Crystal  System  Theory  Remark  a_iso (69Ga, atom with the most spin, q = +1) [MHz]
Ga_As near the Al2O3/In0.5Ga0.5As(001) heterointerface on the cation-terminated face  7.9 Å deep in In0.5Ga0.5As from its bottom cation-terminated (001) interface with Al2O3 (interface 2), site with 2 Ga and 2 In nearest neighbors  hybrid DFT (HSE06)  one site in one model; this method missed its lab check  -56.6